Computed values

compound, method, compression modulus [GPa], measured
tellurantimony (antimony telluride), "r2SCAN+D3, Reuss's bound, as under hydrostatic pressure", 28, bulk modulus = 44.8 GPa (single crystal)